Computed values

Crystal; Symmetry; Case; Method; Remark; Result
hafnium-doped α-Ga₂O₃ (R-3c), 3.12% Ga-site substitution, 1.3×10²¹ cm⁻³; -; neutral dopants on a regular lattice, r2SCAN cell of the dopant-free crystal, SOC off; TASK on r2SCAN geometries; not checked against measurements; "height of the Fermi level above the conduction band bottom for rigid-band doping of the pure crystal to the same free-electron density 1.208 eV; Fermi-level density of states N(EF) for the same number of electrons in rigid host bands 2e+21 per eV per cm³"
an O vacancy near the interface of amorphous HfO2 on monolayer WS2; -; 3.0 Å into the amorphous HfO2 from interface 2, at a site bonded to 4 Hf; TASK; "one site in one model; shallow levels aren't counted; a nearby site is lower; a lower state of another sort isn't counted; a lower structure may be missing"; charge state of lowest formation energy for EF from Ev to Ec of monolayer WS₂ 2 e
Si-N bond breaking by F⁻(aq) in SiCN modeled as a SiF₃-N(CH₃)₂ cluster; -; associative attack at 1 molar etchant, with 3 more water molecules included explicitly; ωB97M-V/C-PCM//B3LYP-D4; "this method missed its lab check; the change with temperature is unreliable; rough, as its top isn't a saddle; ωB97M-V's Si-N barriers are far below those from measured etch rates"; common logarithm of the transition-state theory (TST) rate per bond per second in 1 molar etchant at 80 °C 4.5
the reaction Ru(CH3CH(CH2)CH3)F4* → RuF4* + CH3CH(CH2)CH3* on Al/Ru-terminated RuAl(110); -; -; harmonic transition-state theory on RPBE//rev-vdW-DF2; -; "200 °C forward rate constant, log10(k/s⁻¹) -6.6; 300 °C forward rate constant, log10(k/s⁻¹) -3.3; 400 °C forward rate constant, log10(k/s⁻¹) -1.0; log10 of the reverse rate coefficient in s⁻¹ per surface site at 300 °C, for unit coverages of the reacting species -4.5"
hydroxyl-covered (0001) face of alpha-Al₂O₃ with 15.3 bridged OH groups/nm²; -; band of the symmetric Al-O stretch of OH bonded to two Al (one mode per cell) at the reacting site after the step O-H* + (O)2HfCl2* → (O)3HfCl* + HCl (earlier: HfCl4 binds at O-H and loses Cl as HCl, then the grafted group loses Cl as HCl to another O-H), 1.4 nm² per periodic cell; r2SCAN+rVV10; "such values missed their lab check in r2SCAN+rVV10; the product may have lower forms; less sure, as it couples to atoms that were held"; harmonic frequency 648 cm⁻¹
ordered AlSb₀.₇₅As₀.₂₅; P4̄3m; substitutional Ge impurity at the As site (Ge_{As}), ordered alloy; DD-RSH-CAM + a hydrogenic model with r2SCAN's band mass; "spin-orbit coupling matters here, and is left out; this method missed its lab check"; "ε(0/-) − Ev 0.06 eV; Ec − ε(0/-) 1.41 eV"
bare β-Ga2O3(010); -; ordered monolayer of the thiol C8H18S (R-SH → RS* + H*, R = octyl, H* on a surface anion), 4.37 molecules per nm², 3 per cell; r2SCAN+rVV10 on rev-vdW-DF2 geometries; "this kind of calculation missed its lab check; such changes were mostly too negative"; work function change upon coating (vacuum level shift, no band bending) -1.39 eV
indium phosphide (InP); -; substitutional Ga impurity at the P site (Ga_{P}), charge +3, spin 1/2, about Cs symmetry, nucleus: P with 4 In at 2.51 to 2.58 Å, 4.52 Å from the atom with the most spin, mean of 2 alike; r2SCAN on HSE06 geometries; this charge is never the stable one; N↑ − N↓ in the atom's Voronoi cell 0.047 electrons
glassy GeO₂; -; reaction Ge-O + HBr → Ge-Br + H-O of one molecule with one Ge-O bond, one bond chosen as representative, 1.76 Å long, coordination 4 O at the attacked Ge and 2 Ge at the leaving O, angle at that O 116°; r2SCAN on r2SCAN+rVV10 geometries; "the same calculation in r2SCAN+rVV10 missed its lab check on reaction energies; a learned potential made the glass; the attacked bond doesn't fully break"; ΔEr with respect to the isolated gas molecule and the empty glass host (exothermic if < 0) 0.77 eV
one Ni adatom on the Cu(110) surface biaxially compressed by 3%; -; -; transition-state theory on RPBE with r2SCAN+rVV10's prefactor; "not checked against measurements; the prefactor is assumed, and may be tenfold off; only a scale, as the barrier is under 3 kT"; per-path rate constant for adatom exchange with a surface atom at 400 °C 3e+11 s⁻¹
beta-silicon nitride; -; pair made of a substitutional Hf impurity at the Si site and a Si-on-N antisite (Hf_{Si}–Si_{N}), charge +3, on the N site with 3 Si at 1.73 to 1.74 Å, atom: Hf with 6 N at 2.48 to 2.64 Å and 4 Si at 2.56 to 2.95 Å, part of the defect; r2SCAN ΔSCF; "such values missed their lab check, which had only other elements; the frozen core may make Hf's shifts 10 to 20% too large"; "Hf 4f core-level binding energy shift relative to substitutional Hf on the Si site in charge state 0 2.26 eV; initial-state component of the Hf 4f XPS chemical shift, referenced to hafnium substituting for silicon in the 0 charge state 2.89 eV; final-state relaxation contribution to the Hf 4f BE shift (reference: Hf on the Si sublattice at charge 0) -0.63 eV"
hydrogen-assisted abstraction MoF₅* + H* → MoF₄* + HF* on Mo(110) precovered with 10.7 H per nm²; -; slab cell with a surface area of 1.12 nm²; harmonic transition-state theory on r2SCAN+rVV10//rev-vdW-DF2; "the same calculation in rev-vdW-DF2 missed its lab check on clean surfaces' barriers; an adsorbed state may be short-lived; only an estimate, as no saddle converged; may be too fast, as any rise to the separated fragments isn't counted"; "log10 of the forward rate constant in s⁻¹ at 200 °C, per site at unit coverages -5.7; log10 of the forward rate constant in s⁻¹ at 300 °C, per site at unit coverages -2.2; log10 of the forward rate constant in s⁻¹ at 400 °C, per site at unit coverages 0.2"